| Compound | Symmetry | Functional | Remark | Result |
|---|---|---|---|---|
| monoclinic K4GaAl2Si3O12Br | Cc | r²SCAN | - | E_form -2.78 eV per atom |
| triclinic AgSnF6 | P-1 | HSE06 | the magnetic order is undecided | total magnetic moment per atom 0.00 μ_B/atom |
| monoclinic InGa2Te3 (20-1) | C2/m | r2SCAN+rVV10 | - | ionization potential (IP) 5.22 eV |
| cubic Tl12Sb | Im-3 | r²SCAN | - | atomic volume 31.0 Å^3/atom |